Computed values

TaRhAl2 (P4/mmm), W substituting for Ta, 1 in 8 | MS0 (remark: doubtful: it includes the strain energy of another functional's geometry) | substitution energy 0.84 eV
hexagonal Ti$_5$Si$_3$, substitutional indium impurity at the silicon site (In$_\text{Si}$), 1 in 12 | r²SCAN | substitution energy 2.18 eV